Formula  System  Functional  Remark  Thermochemical threshold Eth(0 K) [eV]
gas-phase dissociative electron attachment e⁻ + GeH3(iBu) → GeH3 + iBu⁻  -  CCSD(T)//ωB97X-D3(BJ)  not checked against measurements  3.14
gas-phase dissociative ionization e⁻ + SnCl2(SMe2) → SnCl(SMe2)⁺ + Cl + 2 e⁻  -  ωB97M-V//ωB97X-D3(BJ)  not checked against measurements  10.23
the gas-phase dissociative ionization e⁻ + ZnH(iPr) → ZnH + iPr⁺ + 2 e⁻  -  CCSD(T)//ωB97X-D3(BJ)  not checked against measurements  10.27
electron-attachment-induced cleavage of vapor-phase SiF3(OSiH3) into neutral SiF2(OSiH3) and the atomic fluorine anion  -  r2SCAN-D4//ωB97X-D3(BJ)  not checked against measurements  3.58
electron-attachment-induced cleavage of vapor-phase WOS2 into neutral WS2 and the atomic oxygen anion  -  PBE0-D3(BJ)//ωB97X-D3(BJ)  not checked against measurements; a ground state's spin is unsure  4.98
Br⁺ fragment ion production via e⁻ + SnHBr → SnH + Br⁺ + 2e⁻ in the gas phase  -  ωB97M-V//ωB97X-D3(BJ)  not checked against measurements  14.93
the gas-phase dissociative electron attachment e⁻ + CH3CHF2 → CH3CF2 + H⁻  parent molecule: 1,1-difluoroethane  PBE0-D3(BJ)//ωB97X-D3(BJ)  not checked against measurements  3.49
gas-phase dissociative electron attachment e⁻ + SiF2(OSiMe3) → SiF(OSiMe3) + F⁻  -  r2SCAN-D4//ωB97X-D3(BJ)  not checked against measurements  1.57
dissociative electron attachment to gas-phase SeCl(NCO) producing SeCl⁻ and NCO  -  r2SCAN-D4//ωB97X-D3(BJ)  not checked against measurements  0.07
gas-phase dissociative ionization e⁻ + TiMeF3 → TiMeF2 + F⁺ + 2 e⁻  -  r2SCAN-D4//ωB97X-D3(BJ)  not checked against measurements  23.81
ion-pair production in the gas phase (e + C2F3Br → CFBr⁺ + CF2⁻ + e)  parent molecule: bromotrifluoroethylene  B2GP-PLYP-D3(BJ)//ωB97X-D3(BJ)  not checked against measurements  13.13
gas-phase dissociative electron attachment e⁻ + OtBu → Me2CO + CH3⁻  parent molecule: tert-butoxyl radical  ωB97M-V//ωB97X-D3(BJ)  not checked against measurements  0.06
the gas-phase dissociative ionization e⁻ + InHMe2 → InMe2⁺ + H + 2 e⁻  -  B2GP-PLYP-D3(BJ)//ωB97X-D3(BJ)  not checked against measurements  8.70
gas-phase dissociative ionization e⁻ + Hf(NH2)3(NMe2) → Hf(NH2)2(NMe2) + NH2⁺ + 2 e⁻  -  ωB97M-V//ωB97X-D3(BJ)  not checked against measurements  15.73
dissociative attachment process e + TaOI2 → I + TaOI⁻ in the gas phase  -  r2SCAN-D4//ωB97X-D3(BJ)  not checked against measurements; includes a large, rough spin-orbit shift  1.99
gas-phase ion-pair formation e⁻ + HfCp2Cl2 → HfCp2Cl⁺ + Cl⁻ + e⁻  -  PBE0-D3(BJ)//ωB97X-D3(BJ)  not checked against measurements  6.96